Crystal; Space group; Case; Method; Remark; Result
orthorhombic GaIn₃Zn₈La₄; Fmm2, orthorhombic; -; PBEsol; -; "DOS near EF (about ±0.4 eV) 0.459 states/eV per atom; energy relative to the composition-weighted average of LaZn₂In and LaZn₂Ga in their Pmma forms 7.559 meV atom⁻¹"
V6MnIn; Pm-3; neutral Mn vacancy, 32-atom cell; r2SCAN; -; DOS near EF (about ±0.4 eV) 1.002 states/eV per atom
orthorhombic Ti₃TaC₄; Cmmm, orthorhombic; -; vdW-DF2; -; DOS near EF (about ±0.4 eV) 0.251 states/eV per atom
monoclinic InAu₂Ni₂; C2/c, monoclinic; -; r2SCAN; -; DOS near EF (about ±0.4 eV) 0.619 states/eV per atom
orthorhombic PdPtMg₂; Cmmm, orthorhombic; substitutional Au impurity at the Pt site (Au_Pt), 25% Au-doped; r2SCAN; -; DOS near EF (about ±0.4 eV) 0.266 states/eV per atom
Co2HfSiGe; Cmcm; -; PBEsol; doubtful: it relaxed to a cell whose proportions differ from the given one's by over 8%; "DOS near EF (about ±0.4 eV) 0.616 states/eV per atom; energy relative to the composition-weighted average of Co₂HfSi₂ and Co₂HfGe₂ in their I4/mmm forms 0.870 meV atom⁻¹"
cubic GaMn₄Ti; F4̄3m, cubic; -; PBEsol; -; DOS near EF (about ±0.4 eV) 1.265 states/eV per atom
LaCoC2; Amm2; -; HISS; -; DOS near EF (about ±0.4 eV) 0.068 states/eV per atom
orthorhombic Sn₂CuPd₅; Pbam, orthorhombic; neutral N in an interstitial position (Nᵢ), 32 atoms/cell; r²SCAN+D3(BJ)-ATM; -; DOS near EF (about ±0.4 eV) 0.339 states/eV per atom
hexagonal In₃Sc₁₀Sb₃; P6̄2m, hexagonal; substitutional Mn impurity at the Sc site (Mn_Sc) (next to 3 In, 3 Sb and 2 Sc), sublattice concentration 1/20; HSE06; -; "DOS near EF (about ±0.4 eV) 0.463 states/eV per atom; spin polarization near EF -4.24 %; net magnetic moment of the simulation cell (spin only) 1.589 Bohr magnetons; largest local magnetic moment (spin contribution) 4.454 Bohr magnetons"
Y2AuP2O; C2/m; F substituting for O, 1 in 6; r2SCAN; -; DOS near EF (about ±0.4 eV) 0.145 states/eV per atom
tetragonal Ga₄YSr; I4̄m2, tetragonal; substitutional La impurity at the Sr site (La_Sr), sublattice concentration 1/5; HSE06; -; DOS near EF (about ±0.4 eV) 0.443 states/eV per atom
RuPt2Al4; R-3m; Ag substituting for Pt, 1 in 8; PBEsol; doubtful; DOS near EF (about ±0.4 eV) 0.226 states/eV per atom
trigonal Pt₃Zr₂Se₁₀; P3̄m1, trigonal; neutral Zr vacancy (V_Zr), 45 atoms/cell; rVV10; -; DOS near EF (about ±0.4 eV) 0.356 states/eV per atom
Sr6AgPt; R-3; -; r2SCAN; -; "DOS near EF (about ±0.4 eV) 0.749 states/eV per atom; energy relative to the composition-weighted average of Sr₃Pt and Sr₃Ag in their R3̄c forms -11.16 meV atom⁻¹"
tetragonal OsThSi₃; I4mm, tetragonal; -; r²SCAN+D3(BJ); -; DOS near EF (about ±0.4 eV) 0.332 states/eV per atom
rhombohedral CrV₃Zr₂; R3̄m, rhombohedral; substitutional Ta impurity at the Zr site (Ta_Zr), sublattice concentration 1/8; r²SCAN+SOC; -; DOS near EF (about ±0.4 eV) 1.256 states/eV per atom
La3AlO; Pm-3m; neutral Al-on-La antisite, 40-atom cell; r²SCAN+SOC; -; DOS near EF (about ±0.4 eV) 0.658 states/eV per atom
trigonal Al₆Cu₂NiPt; P3m1, trigonal; neutral Cu vacancy (V_Cu) (next to 8 Al and 3 Pt), 30 atoms/cell; r²SCAN+SOC; -; DOS near EF (about ±0.4 eV) 0.197 states/eV per atom
orthorhombic Al₃MgBa₂Ge₄; C222, orthorhombic; -; HISS; -; DOS near EF (about ±0.4 eV) 0.216 states/eV per atom
Ni2CuBi4; P21/m; -; r2SCAN; doubtful: the cells may differ in a second way, such as a distortion that only some of them made, so their differences needn't come from the stated change; DOS near EF (about ±0.4 eV) 0.355 states/eV per atom
trigonal BiSn₂Ba₃O₉; P3̄m1, trigonal; -; HLE17; -; DOS near EF (about ±0.4 eV) 0.094 states/eV per atom
rhombohedral Cu₆Pt; R3̄m, rhombohedral; neutral Cu vacancy (V_Cu) (site 1 of 3), 28 atoms/cell; r²SCAN+SOC; -; DOS near EF (about ±0.4 eV) 0.316 states/eV per atom
tetragonal AlTiLaGe₂; I4̄m2, tetragonal; substitutional Mo impurity at the Ti site (Mo_Ti), sublattice concentration 1/5; HISS; -; DOS near EF (about ±0.4 eV) 0.394 states/eV per atom
RuO2; C2/m; N substituting for O (site 1 of 3), 1 in 24; r2SCAN; -; DOS near EF (about ±0.4 eV) 0.598 states/eV per atom
L10 AlTi; -; -; OFR2; -; DOS near EF (about ±0.4 eV) 0.855 states/eV per atom
Ti2WAl; Fm-3m; -; LDA; doubtful: the average over energy may be far from the value at the Fermi level itself, and can even change the other way; DOS near EF (about ±0.4 eV) 0.694 states/eV per atom
Mo3Cu4Al4; Cm; neutral Al-on-Mo antisite (site 3 of 3), 33-atom cell; vdW-DF-cx; -; DOS near EF (about ±0.4 eV) 0.570 states/eV per atom
tetragonal NpAsSe; P4/nmm, tetragonal; -; PBEsol; -; "DOS near EF (about ±0.4 eV) 1.929 states/eV per atom; spin polarization near EF 88.89 %; largest local magnetic moment (spin contribution) 3.333 Bohr magnetons"
monoclinic Rh₃La; C2/m, monoclinic; -; rev-vdW-DF2; -; DOS near EF (about ±0.4 eV) 1.011 states/eV per atom
cubic CuPt₇; Fm3̄m, cubic; substitutional Ga impurity at the Cu site (Ga_Cu), sublattice concentration 1/4; LDA; -; DOS near EF (about ±0.4 eV) 1.103 states/eV per atom
orthorhombic ZnLaSi; Cmcm, orthorhombic; -; MGGAC; -; DOS near EF (about ±0.4 eV) 0.563 states/eV per atom